First-principles data

## Y2PdAg in P4/mmm
PET-OMat-S (machine-learned potential) results
remark: without LO-TO splitting
highest-frequency Γ mode without LO–TO splitting: 156 cm⁻¹

## AuRhIn2 in P4/mmm
vdW-DF3-opt1 results
DOS near E_F (about ±0.2 eV): 0.459 states/eV per atom
mean Fermi velocity ⟨v_F⟩: 6.632 10⁵ m/s

## Rb2TiCl4Br2 in I4/mmm, no. 139
TASK results
remark: doubtful
hole conductivity effective mass (directional harmonic mean): 1.775 m_0

## SnPb3C2Ge2 in Pmm2, no. 25
DFT-PBEsol results
lowest optical phonon frequency at Γ (imaginary shown as negative): 25.50 cm⁻¹

## aluminum monoselenide in R-3m, no. 166
HSE06+D3(BJ) results
lowest optical phonon frequency at Γ (imaginary shown as negative): 66.33 cm⁻¹

## MnP-type vanadium monosulfide, (001) plane strained biaxially by +1%
vdW-DF2 results
DOS near E_F (about ±0.2 eV): 0.761 states/eV per atom
strain-induced change in total energy: 1.237 meV atom⁻¹
mean in-plane stress (negative in compression): 1.826 GPa

## TaMnIr2 in P4/mmm, no. 123
optB88-vdW results
DOS near E_F (about ±0.4 eV): 0.765 states/eV per atom
spin polarisation of the electronic states near the Fermi level: -29.24 %
maximum site-projected spin moment: 1.906 Bohr magnetons

## La2Mn2O3S2 in I4/mmm, no. 139
DFT-PBEsol results
lowest optical phonon frequency at Γ (imaginary shown as negative): 16.34 cm⁻¹